Simulation summary

Formula  Space group  Functional  Lowest optical phonon at the zone centre (negative if imaginary) [cm⁻¹]
LiSr<sub>2</sub>AsO  P4/mmm  SG4  74.37